Q: What does r²SCAN give for monoclinic Si5Ge3Sn2 (Cm, monoclinic) (-1.5% uniaxial strain along [001])?
A: The E(ε) − E(0) is 2.642 meV per atom and the σ_uniaxial (tensile > 0) is -2.324 GPa.

Task: estimate the CHGNet 0.3.0 (machine-learned potential) result for hexagonal Gd2O2S (P-3m1) (+0.75% biaxial strain in the (11-20) plane).
Answer: E(ε) − E(0) 0.841 meV per atom and mean biaxial stress (tension positive) 0.995 GPa

Task: estimate the MACE-MPA-0 (machine-learned potential) result for Mo3S4 (R-3) (+3% shear strain between [11-20] and [0001]).
Answer: E(ε) − E(0) 1.104 meV per atom and tangential stress 0.628 GPa

Q: What does PET-OMAD-S (machine-learned potential) give for LuNi3Si2 (P6/mmm) (+0.5% biaxial strain in the (0001) plane)?
A: The E(ε) − E(0) is 0.501 meV per atom and the mean biaxial stress (tension positive) is 1.195 GPa.

Q: What does GGA-PBEsol give for monoclinic Zn2GaAl (C2/m, monoclinic) (+2.4% biaxial strain in the (001) plane) (remark: doubtful)?
A: The E(ε) − E(0) is 4.184 meV per atom.

Q: What does r²SCAN give for trigonal Ge2Sn4Se5Te (P3m1, trigonal) (+1.5% shear strain between [1-100] and [11-20])?
A: The E(ε) − E(0) is 0.566 meV per atom and the tangential stress is 0.446 GPa.

Task: estimate the GGA-PBEsol result for tetragonal InGaSb2 (P4/mmm, tetragonal) (+2% uniaxial strain along [110]) (remark: doubtful: the k-mesh, or the interpolation on it, may be too coarse).
Answer: E(ε) − E(0) 3.196 meV per atom and σ_uniaxial (tensile > 0) 1.890 GPa

Task: estimate the WC result for In2Ga3As5 (Imm2) (+3% biaxial strain in the (001) plane).
Answer: E(ε) − E(0) 12.11 meV per atom and mean biaxial stress (tension positive) 2.463 GPa

Q: What does PET-OMAD-S (machine-learned potential) give for pyrite-type GeN2 (-1% biaxial strain in the (001) plane)?
A: The E(ε) − E(0) is 3.100 meV per atom and the mean biaxial stress (tension positive) is -5.866 GPa.

Q: What does GGA-PBEsol give for cubic Si3As4 (P-43m, cubic) (-4.5% uniaxial strain along [111], other dimensions held)?
A: The E(ε) − E(0) is 19.61 meV per atom and the σ_uniaxial (tensile > 0) is -6.812 GPa.

Q: What does GGA-PBEsol give for hexagonal LuAu2 (P6/mmm, hexagonal) (+3.6% uniaxial strain along [0001]) (remark: doubtful)?
A: The E(ε) − E(0) is 9.063 meV per atom.

Task: estimate the PET-OMat-S (machine-learned potential) result for YAlO3 (Pnma) (+2% biaxial strain in the (100) plane).
Answer: E(ε) − E(0) 9.238 meV per atom and mean biaxial stress (tension positive) 6.915 GPa